{"formula": "CrScNa2O4", "sg": "P2/m", "case": "neutral O vacancy (6-fold site), calculated in a cell of 32 atoms", "xc": "DFT-LDA", "total spin magnetic moment of the cell [μB]": 12, "maximum site-projected spin moment [μB]": 3.336}
{"formula": "NaUO3", "sg": "Pnma", "case": "N substituting for O (4-fold site), 1 in 24", "xc": "r²SCAN", "total spin magnetic moment of the cell [μB]": 6.999, "maximum site-projected spin moment [μB]": 1.068}
{"formula": "AlRuSrO6", "sg": "P312", "case": "neutral Sr self-interstitial, calculated in a cell of 27 atoms", "xc": "Hartree-Fock", "total spin magnetic moment of the cell [μB]": 5, "maximum site-projected spin moment [μB]": 2.275}
{"formula": "CuNiCoSi", "sg": "F-43m", "case": "Mn replacing Co, substitution level 1/8", "xc": "r²SCAN", "remark": "doubtful", "total spin magnetic moment of the cell [μB]": 12.17, "maximum site-projected spin moment [μB]": 3.433}